Simulation summary

[r²SCAN] tetragonal Mn5TaV4 in No. 123: states at the Fermi level = 0.52 per eV per atom
[r²SCAN] orthorhombic Hf2P3Sc in No. 62: states at the Fermi level = 0.36 per eV per atom
[r²SCAN] tetragonal PdScZr in No. 99: states at the Fermi level = 0.73 per eV per atom
[r²SCAN] hexagonal As4Co6In in No. 187: states at the Fermi level = 0.52 per eV per atom
[r²SCAN] LaPd4CuIn2 in R-3m: states at the Fermi level = 0.46 per eV per atom
[r²SCAN] orthorhombic Ga5Pd3Sc2 in No. 36: states at the Fermi level = 0.36 per eV per atom
[r²SCAN] monoclinic GePdSiY2 in No. 12: states at the Fermi level = 0.37 per eV per atom
[r²SCAN] orthorhombic Ga5Tb3 in No. 62: states at the Fermi level = 0.46 per eV per atom
[r²SCAN] tetragonal Cu4Pt in No. 87: states at the Fermi level = 0.31 per eV per atom
[r²SCAN] rhombohedral Ag2Sr3 in No. 148: states at the Fermi level = 0.65 per eV per atom
[r²SCAN] monoclinic La10S27Y9 in No. 12: states at the Fermi level = 0.10 per eV per atom
[r²SCAN] rhombohedral Co8PtZr3 in No. 160: states at the Fermi level = 0.79 per eV per atom